Computed values

HSE06-D3(BJ)//r2SCAN+rVV10 predicts that the etch step (*O)3Si(OH) + H3PO4(g) → (*O)2Si(OH)(OPO(OH)2) + *OH (H3PO4 breaking the Si-O back bond) on α-cristobalite SiO2(101) with 4.9 single silanols per nm² (1.63 nm² cell) (remark: r2SCAN+rVV10 missed its lab check on barriers) has an activation barrier (from the adsorbed state) of 1.34 eV, a transition-state energy (relative to the separated reactants) of -0.01 eV, a reverse barrier of 0.10 eV and an overall barrier (largest rise from any state to a later one) of 1.34 eV.